Within RPA@PBEsol, PdNi$_{5}$ (P4/mmm) (FM) (remark: doubtful: it includes the strain energy of another functional's geometry) is found to have a ΔH$_{f}$ of 0.00 eV atom⁻¹. cubic perovskite PbSnO3 (Pm-3m) was studied in HSE06 (remark: doubtful: it includes the strain energy of another functional's geometry), where its ΔH$_{f}$ equals -1.38 eV atom⁻¹. Sn$_{4}$Cd$_{2}$Se$_{5}$Te (P3m1) was studied in HSE06 (remark: doubtful: it includes the strain energy of another functional's geometry), where its ΔH$_{f}$ equals -0.42 eV atom⁻¹. Within r2SCAN, Ge2Sn7C3 (Cm) is found to have a ΔH$_{f}$ of 0.60 eV atom⁻¹. GeHf2C2Sn (I-4m2) was studied in HSE06, where its ΔH$_{f}$ equals 0.36 eV atom⁻¹. Within optB88-vdW, C3H5AuClN (P21/m) (remark: doubtful: it includes the strain energy of another functional's geometry) is found to have a ΔH$_{f}$ of -0.13 eV atom⁻¹. Within MACE-MPA-0 (machine-learned potential), ordered GeTe$_{0.75}$Se$_{0.25}$ (Pm-3m) is found to have a ΔH$_{f}$ of -0.11 eV atom⁻¹. Within LDA, CoInSn (F-43m) is found to have a ΔH$_{f}$ of -0.10 eV atom⁻¹. Within TM, Ni$_{7}$Nb (Fm-3m) (remark: doubtful) is found to have a ΔH$_{f}$ of -0.07 eV atom⁻¹. Within PET-OMat-S (machine-learned potential), Sb$_{5}$Te$_{2}$ (I4/mmm) (remark: doubtful: it includes the strain energy of another functional's geometry) is found to have a ΔH$_{f}$ of 0.20 eV atom⁻¹. Within r2SCAN, V$_{2}$C (I4/mcm) is found to have a ΔH$_{f}$ of -0.41 eV atom⁻¹. In the lab, V2C (phase not stated) shows a formation enthalpy of -147.4 kJ/mol. Within LDA, AgZrHf (I4mm) is found to have a ΔH$_{f}$ of -0.15 eV atom⁻¹. AlInAsSb (Pmmn) was studied in MACE-MPA-0 (machine-learned potential), where its ΔH$_{f}$ equals 0.02 eV atom⁻¹. Within HSE06, FeCo3Pd3 (Cm) (remark: doubtful: it includes the strain energy of another functional's geometry) is found to have a ΔH$_{f}$ of -0.22 eV atom⁻¹. Within PBEsol, SrCuNi2F8 (Cmmm) is found to have a ΔH$_{f}$ of -2.10 eV atom⁻¹. ordered TiS$_{0.5}$Se$_{1.5}$ (P2$_{1}$/m) was studied in TM (remark: doubtful: it includes the strain energy of another functional's geometry), where its ΔH$_{f}$ equals -1.10 eV atom⁻¹. VTa$_{2}$TiS$_{8}$ (P2/m) was studied in r2SCAN+D3(BJ)-ATM, where its ΔH$_{f}$ equals -1.33 eV atom⁻¹. RhNaRbF$_{6}$ (P312) was studied in LDA, where its ΔH$_{f}$ equals -2.41 eV atom⁻¹. Within HSE06, NiRb$_{3}$H$_{6}$ (Fm-3m) is found to have a ΔH$_{f}$ of -0.11 eV atom⁻¹. Al$_{2}$RhRu$_{2}$Mo (P4mm) was studied in PBEsol, where its ΔH$_{f}$ equals -0.53 eV atom⁻¹. ZnCdBe$_{2}$Se$_{4}$ (I-42m) was studied in PET-OMat-S (machine-learned potential), where its ΔH$_{f}$ equals -0.68 eV atom⁻¹. In$_{4}$AuLiCa$_{2}$ (Amm2) was studied in r2SCAN+SOC (remark: doubtful: it includes the strain energy of another functional's geometry), where its ΔH$_{f}$ equals -0.54 eV atom⁻¹. Within PBEsol, GaZn$_{3}$Au$_{4}$Ca$_{2}$ (P-4m2) is found to have a ΔH$_{f}$ of -0.49 eV atom⁻¹. Within PET-OMat-S (machine-learned potential), WCo7 (Fm-3m) is found to have a ΔH$_{f}$ of 0.07 eV atom⁻¹. Within r2SCAN-L, AgPt$_{2}$La$_{2}$ (Cmmm) (remark: doubtful: it includes the strain energy of another functional's geometry) is found to have a ΔH$_{f}$ of -0.92 eV atom⁻¹. Zr3PO (R-3) was studied in PBEsol, where its ΔH$_{f}$ equals -1.60 eV atom⁻¹. Within HSE06, AlLuZnTe$_{4}$ (I-4) is found to have a ΔH$_{f}$ of -0.80 eV atom⁻¹. Within SCAN, InCuAg$_{2}$ (P3m1) is found to have a ΔH$_{f}$ of 0.12 eV atom⁻¹. Ga$_{4}$In$_{3}$AlP$_{6}$Sb$_{2}$ (Pm) was studied in PBEsol, where its ΔH$_{f}$ equals -0.23 eV atom⁻¹. Within HSE06, Ru2Te3 (R-3) (remark: doubtful: it includes the strain energy of another functional's geometry) is found to have a ΔH$_{f}$ of -0.29 eV atom⁻¹. Ga$_{2}$Sr$_{3}$O$_{6}$ (I4/mmm) was studied in TM, where its ΔH$_{f}$ equals -2.53 eV atom⁻¹. SnAu$_{2}$Sb (P4/mmm) was studied in PBEsol, where its ΔH$_{f}$ equals -0.11 eV atom⁻¹.